Simulation summary

DFT-r2SCAN run on TiGeO4 (I-4m2) (remark: doubtful: two programs disagree under PBEsol) finished: κl,avg (300 K) = 23.58 W/m-K, lattice thermal conductivity perpendicular to the c axis at 300 K = 26.32 W/m-K, c-axis phonon thermal conductivity κph at T = 300 K = 18.09 W/m-K, orientation-averaged phonon thermal conductivity at 300 K for isotopically pure material = 24.01 W/m-K
DFT-HSE06 run on ZrNbV4 (F-43m) finished: lowest Γ-point phonon frequency excluding acoustic modes (imaginary reported as negative) = 161.6 cm⁻¹
DFT-r2SCAN run on paramontroseite vanadium(IV) oxide, +5.4% shear strain between [001] and [100] (remark: without LO-TO splitting) finished: highest Γ-point phonon frequency = 625 cm⁻¹; vs lab value: unstrained VO2 (low-temperature phase, P21/c): highest zone-centre phonon 710 cm⁻¹ (infrared-active, E perpendicular to a_m, infrared spectroscopy)
optB86b-vdW run on Hf3ZrSe8 (P-3m1), at 1 GPa finished: calculated Eg = 0.24 eV
rVV10 run on CsScS2 (P63/mmc), -4.5% uniaxial strain along [1-100], other dimensions held finished: lowest Γ-point phonon frequency excluding acoustic modes (imaginary reported as negative) = 50.93 cm⁻¹
DFT-r2SCAN run on Nb5Al (Cmmm) finished: unit cell dimension a = 4.504 angstrom, unit-cell edge length b = 13.68 angstrom, unit-cell edge length c = 3.438 angstrom, mass density = 7.707 g/cc, average nearest-neighbor distance = 2.809 angstrom
DFT-PBEsol run on GaAl3N3P (Amm2), at 3 GPa finished: calculated Eg = 0.00 eV
TASK run on Ga3AlAsSb3 (Cm) finished: calculated smallest valence-to-conduction band gap at the same k-point = 0.905 eV
DFT-r2SCAN run on Mg2GaAsN4 (Pmn21) finished: frequency of the highest optical mode at Γ in the computed cell = 788.7 cm⁻¹
M06-SX run on Ag5AlF8 (C2/m) finished: calculated Eg = 2.74 eV
DFT-PBEsol run on Li2GaO2F (P-3m1) finished: GH = 71.38 GPa, Young's modulus (Voigt–Reuss–Hill average) = 176.7 GPa, c11 = 273.8 GPa, c12 = 80.16 GPa, c13 = 38.02 GPa
DFT-r2SCAN run on TiZrInGa (P4mm) finished: basal-plane resistivity due to electron-phonon scattering at 300 K = 15.14 uOhm cm, phonon-limited electrical resistivity ρc at 300 K = 57.71 uOhm cm, electron-phonon interaction constant lambda = 0.280, electronic MFP λe (T = 300 K) = 7.297 nm
DFT-r2SCAN run on SrCuLaSe3 (P21/m) (remark: doubtful) finished: harmonic mean of the directional hole effective masses = 1.194 m₀
r²SCAN50 run on BaSr2NiS4 (C2/c) (remark: not the ground state) finished: average volume per atom = 26.5 Å³ per atom
DFT-PBEsol run on Al4PN2Sb (P-4m2) (remark: without LO-TO splitting) finished: highest Γ-point phonon frequency = 656 cm⁻¹
optB88-vdW run on BaSrBiI (R3m) finished: Debye temperature derived from elastic moduli = 147.6 K
PET-OMat-S (machine-learned potential) run on Sr2Ru4Si2AsP (Amm2) finished: transverse sound velocity vt of the polycrystalline aggregate = 3.087 km s⁻¹, Debye temperature derived from elastic moduli = 381.8 K
mBJ run on ZnHgSn2O6 (R3) finished: harmonic mean of the directional hole effective masses = 1.885 m₀
r²SCAN0 run on Ag4Zn2Si2Se3S5 (P1), +3% uniaxial strain along [100] finished: calculated smallest valence-to-conduction band gap at the same k-point = 3.510 eV
r²SCANh run on Al5PBi2Sb2 (Imm2) finished: calculated smallest valence-to-conduction band gap at the same k-point = 1.256 eV
PET-OMat-S (machine-learned potential) run on Mg2YN (R-3m) finished: GH = 27.61 GPa, Young's modulus (Voigt–Reuss–Hill average) = 70.43 GPa, c11 = 128.9 GPa, c12 = 37.38 GPa, c13 = 16.51 GPa, c33 = 86.83 GPa
DFT-PBEsol run on NaLi2MoF6 (R-3), -3% uniaxial strain along [0001] finished: lowest Γ-point phonon frequency excluding acoustic modes (imaginary reported as negative) = 112.5 cm⁻¹
DFT-PBEsol run on CaSn2 (P-3m1), +1.5% uniaxial strain along [11-20] (remark: without LO-TO splitting) finished: highest Γ-point phonon frequency = 159 cm⁻¹
MACE-MPA-0 (machine-learned potential) run on Ca2Pt3Si (R-3m) finished: average volume per atom = 18.2 Å³ per atom
MACE-MPA-0 (machine-learned potential) run on V8SiGe3 (P422) (remark: without LO-TO splitting) finished: highest Γ-point phonon frequency = 302 cm⁻¹
WC run on La2YGa (P4/mmm) (remark: doubtful) finished: electronic DOS in a window of about ±0.2 eV centered on the Fermi energy = 1.107 states/eV per atom
AM05 run on Ti2Ni (I4/mmm) finished: heat of formation = -0.30 eV/atom; vs lab value: Ti2Ni (Fd-3m): formation enthalpy -83.68 kJ/mol, or -0.2891 eV/atom (298 K)
DFT-HSE06 run on Sn5GeSi3C3 (Cm), +2% biaxial strain in the (010) plane finished: electronic DOS in a window of about ±0.4 eV centered on the Fermi energy = 0.063 states/eV per atom, elastic strain energy = 10.11 meV atom⁻¹, ⟨σ∥⟩ (tension positive) = 3.865 GPa
DFT-r2SCAN run on B-type Sc2O3 (C2/m), +1.5% uniaxial strain along [001] finished: elastic strain energy = 2.386 meV atom⁻¹, uniaxial stress σ (positive in tension) = 4.545 GPa
MACE-MPA-0 (machine-learned potential) run on Y4RuCo (I422) finished: average volume per atom = 23.9 Å³ per atom
DFT-r2SCAN run on Mg2Mn2S3Se (R3m) (remark: not the ground state) finished: average volume per atom = 23.3 Å³ per atom
GW (G0W0 from HSE06) run on GaMoO4F (P4/nmm), at 4 GPa finished: calculated Eg = 5.95 eV